DFT results

* tetragonal LaMgSb2 (P4/nmm), neutral lanthanum vacancy defect, 64-atom cell, from the pure elements: PBEsol defect formation enthalpy ΔHf 2.59 eV
* hexagonal InNb4SiC2 (P-6m2), neutral niobium on the indium site, 32-atom cell, from the pure elements: optB88-vdW (remark: doubtful: it includes the strain energy of another functional's geometry) defect formation enthalpy ΔHf 0.68 eV
* tetragonal Cu5AgPd2 (I4/mmm), neutral silver vacancy defect, 32-atom cell, from the pure elements: PET-MAD-S 1.6 (machine-learned potential) defect formation enthalpy ΔHf 0.97 eV
* Ag7Al (C2/m), neutral Ag vacancy (next to 12 Ag), 32-atom cell, Ag-rich: BEEF-vdW (remark: doubtful: it includes the strain energy of another functional's geometry) defect formation enthalpy ΔHf 0.55 eV
* cubic Co4NbZr (F-43m), neutral niobium vacancy defect, 24-atom cell, from the pure elements: HSE06 (remark: doubtful: it includes the strain energy of another functional's geometry) defect formation enthalpy ΔHf -0.24 eV
* trigonal ordered Hf0.2Ti0.8Te2 (P-3m1), neutral titanium on the tellurium site (site 4 of 5), 45-atom cell, from the pure elements: r²SCAN+D3(BJ) defect formation enthalpy ΔHf 3.52 eV
* rhombohedral CuAg2Mg4 (R-3m), neutral silver vacancy defect, 28-atom cell, from the pure elements: HSE06 (remark: doubtful: it includes the strain energy of another functional's geometry) defect formation enthalpy ΔHf 0.75 eV
* monoclinic Al4Mg8Ca (C2/m), neutral interstitial oxygen atom, 26-atom cell, from the pure elements: LDA (remark: doubtful: it includes the strain energy of another functional's geometry) defect formation enthalpy ΔHf -5.43 eV
* LaZn2GaGe (P4/nmm), neutral Ge-on-Ga antisite, 40-atom cell, from the pure elements: SevenNet-0 (machine-learned potential) defect formation enthalpy ΔHf 0.07 eV
* orthorhombic RhMg2Ca (Cmcm), neutral rhodium on the magnesium site, 32-atom cell, from the pure elements: HSE06 (remark: doubtful: it includes the strain energy of another functional's geometry) defect formation enthalpy ΔHf 0.65 eV
* tetragonal Ga3Au4ScSr2 (P-4m2), neutral gold on the gallium site (5-fold site), 30-atom cell, from the pure elements: PBEsol defect formation enthalpy ΔHf 0.47 eV
* Ag8Ga (I4/mmm), neutral H interstitial, 27-atom cell, Ga-rich: r²SCAN-L (remark: doubtful: it includes the strain energy of another functional's geometry) defect formation enthalpy ΔHf 0.75 eV